First-principles data

With DFT-LDA, we obtain for YNiB4 (space group I4/mmm) a density of states within about 0.4 eV of the Fermi level of 0.261 states/eV per atom.
With DFT-LDA, we obtain for a neutral Ge interstitial in SnGe11 (space group C222) (24-atom cell) a density of states within about 0.4 eV of the Fermi level of 0.271 states/eV per atom.
Calculations on Zr3NbTa2Au4 (space group Amm2) with r²SCAN yield a density of states within about 0.4 eV of the Fermi level of 0.778 states/eV per atom and an energy of mixing from Nb2TaAu2 and Zr2TaAu2 in the I4/mmm structure of -1.556 meV/atom.
With HISS, we obtain for a neutral Sn vacancy defect in In6GaSn2 (space group C2/m) (cell size N_atoms = 27) a density of states within about 0.4 eV of the Fermi level of 0.415 states/eV per atom.
With r2SCAN+SOC, we obtain for Br substituting for S in HfZrCS (space group P63mc) (1 in 8) a density of states within about 0.4 eV of the Fermi level of 0.248 states/eV per atom.
With HISS, we obtain for a neutral Sn-on-Ag antisite (10-fold site) in Ag12In6Sn (space group R-3) (38-atom cell) a density of states within about 0.4 eV of the Fermi level of 0.240 states/eV per atom.
With BEEF-vdW, we obtain for Ni replacing In (6-fold site) in Pd2In3 (space group P-3m1) (1 out of 18) a density of states within about 0.4 eV of the Fermi level of 0.443 states/eV per atom.
With r²SCAN, we obtain for Sn replacing Ni in Ni3In (space group Pm-3m) (1 out of 24) a density of states within about 0.4 eV of the Fermi level of 0.801 states/eV per atom, a spin polarisation near the Fermi level of -31.40 % and a largest spin moment on one atom of 0.435 μB.
With r²SCAN, we obtain for TaRhCo2 (space group P4/mmm) a density of states within about 0.4 eV of the Fermi level of 0.773 states/eV per atom.
Calculations on Bi substituting for Mo in Mo3Ir (space group Pm-3n) (1 in 24) with r²SCAN yield a density of states within about 0.4 eV of the Fermi level of 0.986 states/eV per atom.
With r2SCAN+SOC, we obtain for a neutral Sc-on-Sb antisite (site 1 of 2) in Sc4Sb2PS (space group P2/m) (32-atom cell) a density of states within about 0.4 eV of the Fermi level of 0.530 states/eV per atom.
With GGA-PBEsol, we obtain for In replacing Mn in theta-manganese mononitride (1 out of 16) a density of states within about 0.4 eV of the Fermi level of 0.506 states/eV per atom, a spin polarisation near the Fermi level of -0.23 %, a net spin moment of the cell of 4.055 μB and a largest spin moment on one atom of 2.867 μB.
Calculations on W replacing Nb (site 1 of 2) in NbMo3N4 (space group P3m1) (25% W substitution) with HSE yield a density of states within about 0.4 eV of the Fermi level of 0.278 states/eV per atom.
With r2SCAN+SOC, we obtain for a neutral Al vacancy defect (site 2 of 3) in Ba2ZnGa3Al4 (space group P-4m2) (cell size N_atoms = 30) a density of states within about 0.4 eV of the Fermi level of 0.299 states/eV per atom.
Calculations on Pt substituting for Pd in LaYPd2 (space group P4/mmm) (1 in 16) with r2SCAN+rVV10 yield a density of states within about 0.4 eV of the Fermi level of 0.728 states/eV per atom.
With optB88-vdW, we obtain for RhPdIn2 (space group P4/mmm) a density of states within about 0.4 eV of the Fermi level of 0.463 states/eV per atom.
Calculations on Au substituting for Pb in PbO2 (space group Pnma) (1 in 8) with r²SCAN yield a density of states within about 0.4 eV of the Fermi level of 0.154 states/eV per atom.
Calculations on Li replacing Si in L21 Co2FeSi (1 out of 8) with r2SCAN+rVV10 yield a density of states within about 0.4 eV of the Fermi level of 0.181 states/eV per atom, a spin polarisation near the Fermi level of 70.90 %, a net spin moment of the cell of 45 μB and a largest spin moment on one atom of 3.052 μB.
Calculations on MgYPd2 (space group P4/mmm) with r2SCAN+SOC yield a density of states within about 0.4 eV of the Fermi level of 0.393 states/eV per atom.
Calculations on Cd replacing Pd (13-fold site) in Pd6Al5 (space group C2/m) (1 out of 18) with DFT-LDA (remark: doubtful: a label or description may not fit the structure that was computed) yield a density of states within about 0.4 eV of the Fermi level of 0.391 states/eV per atom.
Calculations on vanadium replacing Nb in NbCoAl (space group I4mm) (1 out of 9) with GGA-PBEsol yield a density of states within about 0.4 eV of the Fermi level of 0.869 states/eV per atom, a spin polarisation near the Fermi level of -1.06 %, a net spin moment of the cell of 0.786 μB and a largest spin moment on one atom of 0.103 μB.
Calculations on a neutral S-on-Mo antisite in WMo2SnS8 (space group P-6m2) (48-atom cell) with rVV10 yield a density of states within about 0.4 eV of the Fermi level of 0.202 states/eV per atom.
With GGA-PBEsol, we obtain for PdPb2 (space group I4/mcm) a density of states within about 0.4 eV of the Fermi level of 0.457 states/eV per atom, a shear modulus (Hill average) of 22.16 GPa, a Young's modulus (Hill average) of 60.88 GPa, an elastic constant C11 of 119.5 GPa, an elastic constant C12 of 63.57 GPa and an elastic constant C13 of 59.77 GPa.
Calculations on Sr7CaRu4Ga4 (space group R3m) with HSE03 yield a density of states within about 0.4 eV of the Fermi level of 0.603 states/eV per atom and an energy of mixing from Sr2RuGa and Ca2RuGa in the R3m structure of 0.441 meV/atom.